Computed values

Formula & Symmetry & Method & Result \\
\hline
Li2CdHfS4 & Pmn2_1 & r2SCAN & density 3.90 g/cm³; energy above competing phases 102 meV/atom; cohesive energy 4.20 eV/atom \\
CsOH·2H2O & P4mm & PBE0 & band gap by PBE0 7.30 eV \\